Computed values

formation of the NbCl4(CO)⁺/Cl⁻ ion pair in electron collisions with free NbCl5(CO) molecules | B2GP-PLYP-D3(BJ)//ωB97X-D3(BJ) (remark: not checked against measurements) | thermochemical threshold Eth(0 K) 7.08 eV
non-crystalline SnO2, reaction Sn-O + HF → Sn-F + H-O of one molecule with one Sn-O bond, at one 2.05 Å bond picked for a low transition state, with the attacked Sn bonded to 5 O, and the leaving O to 3 Sn at angles of 106° and 126° to the bond, in the product | r2SCAN+rVV10 (remark: a learned potential made the glass; other bonds change too; the molecule falls apart with no barrier; the attacked bond doesn't fully break) | leaving-group distance d(Sn–O_lg) at the attacked Sn 2.28 Å | Sn···F separation of the attacked centre and the guest molecule's F 2.31 Å | separation of the migrating hydrogen from the molecule-derived fluorine 1.79 Å | O(leaving)–H(transferred) distance 0.98 Å
inward diffusion of O at the Rh(111) surface, 1.8 O atoms/nm², from its most stable site on the surface to that up to 2.15 Å deep | r2SCAN+rVV10 + harmonic transition-state theory on rescaled rev-vdW-DF2 geometries and vibrations (remark: the slab may have a lower magnetic state) | rate constant at 200 °C expressed as log₁₀(k/s⁻¹) -23.3 | rate constant at 300 °C expressed as log₁₀(k/s⁻¹) -17.0 | rate constant at 400 °C expressed as log₁₀(k/s⁻¹) -12.6
amorphous phase of In-Ga-Zn-O with 2:1:2 cation stoichiometry, O atom (bonded to 2 Ga and 1 Zn; 3.65 Å from the defect) at an O vacancy holding one H (charge +1; as H on metal; the missing O was bonded to 1 In, 1 Ga and 1 Zn; nearest metals Ga at 1.8 Å, Zn at 1.9 Å, In at 2.2 Å, In at 3.5 Å and Ga at 3.5 Å) | DFT (r2SCAN) (remark: not checked against measurements; a learned potential made the glass; without the cell's charged background, about 0.2 eV higher per unit of positive charge; with the core hole its sign may differ) | initial-state O 1s binding energy relative to the average for oxygen in the defect-free film 0.20 eV | initial-state oxygen 1s core-electron binding energy minus that of the same atom without the defect 0.03 eV
Cu–Lu pair (neutral atoms, isolated), lowest electronic state found, classical scattering by the repulsive part of the potential, Lu striking Cu at rest, by laboratory energy | scalar-relativistic r2SCAN (remark: not checked against measurements) | nuclear stopping cross section at 375 eV 596 eV Å² | nuclear stopping cross section at 1126 eV 1170 eV Å² | nuclear stopping cross section at 3753 eV 2280 eV Å² | nuclear stopping cross section at 11260 eV 3850 eV Å²
amorphous phase of In-Ga-Zn-O with 1:3:2 cation stoichiometry, O atom (bonded to 1 In, 2 Ga and 1 Zn; 3.54 Å from the defect) at interstitial H (charge -1; as a hydroxyl; nearest metals Ga at 2.4 Å, Ga at 2.4 Å, In at 2.6 Å, In at 2.6 Å and Ga at 3.0 Å) | DFT (r2SCAN) (remark: not checked against measurements; a learned potential made the glass; it may ionize in a larger cell; metals trap two of the electrons, and in HSE06 such forms are almost never as stable as charge +1; without the cell's charged background, about 0.2 eV higher per unit of positive charge; with the core hole its sign may differ) | initial-state O 1s binding energy relative to the average for oxygen in the defect-free film 0.15 eV | initial-state oxygen 1s core-electron binding energy minus that of the same atom without the defect -0.03 eV
α-cristobalite SiO2(101) surface with 4.9 single silanols/nm², etch step (*O)Si(OH)3 + HF(g) → *OH + SiF(OH)3(g) (HF breaking the last Si-O back bond; once the site has reacted with 2 H2O), 1.63 nm² cell | r2SCAN+rVV10 (remark: this method missed its lab check on barriers) | activation barrier relative to the adsorbed reactants 1.42 eV | ΔETS vs. isolated reactants 0.69 eV | transition-state energy relative to the adsorbed products 1.57 eV
gas-phase dissociative ionization e⁻ + Sn(OH)(Me-amd) → Sn(Me-amd)⁺ + OH + 2 e⁻, Me-amd: N,N'-dimethylacetamidinato | r2SCAN-D4//ωB97X-D3(BJ) (remark: not checked against measurements) | thermochemical threshold Eth(0 K) 9.60 eV
CH2CHI/Ir(111) adsorption system | rev-vdW-DF2 (remark: some starts fell apart, so it may be short-lived) | change in zero-point energy upon adsorption 0.04 eV | net atoms-in-molecules (AIM) charge of the adsorbate 0.12 e | work function shift on adsorption at 1 adsorbate per 1.03 nm² -1.03 eV | top harmonic vibrational frequency of the adsorbed species 3078 1/cm
Mo (Im-3m), Zr_Mo at the 1/2⟨111⟩ edge dislocation, Burgers vector 1/2⟨111⟩, line along ⟨112⟩, glide plane (110), one defect per 7.7 Å of line | DFT (PBEsol) | Zr nearest-neighbour distance at the dislocation core 2.77 Å | Löwdin charge on Zr at the dislocation core 0.00 e | distance of the lowest-energy site from the dislocation core centre 1.7 Å | excess Voronoi volume of its most stable site in the clean dislocation core 15.5 %
zincblende AlN with 25% In cation substitution, stress-free, one quasi-random Al36In12N48 cell | HSE06 on r2SCAN+rVV10 geometries (remark: not checked against measurements) | VBM relative to wurtzite, aligned at the anions -0.35 eV | ΔEc relative to wurtzite (anion-aligned) -0.18 eV
amorphous phase of In-Ga-Zn-O with 1:1:4 cation stoichiometry, Ga atom (neighbours O at 1.82, 1.83 and 1.85 Å; H at 1.68 Å; nearest metal Zn at 2.91 Å; 1.68 Å from the defect) at an O vacancy holding one H (charge +1; as H on metal; the missing O was bonded to 1 Ga and 2 Zn; nearest metals Ga at 1.7 Å, Zn at 1.9 Å, Zn at 2.9 Å, Ga at 3.4 Å and Zn at 3.4 Å) | DFT (r2SCAN) (remark: not checked against measurements; a learned potential made the glass; without the cell's charged background, about 0.2 eV higher per unit of positive charge; with the core hole its sign may differ) | initial-state Ga 1s binding energy relative to the average for gallium in the defect-free film 0.77 eV | initial-state gallium 1s core-electron binding energy minus that of the same atom without the defect 0.70 eV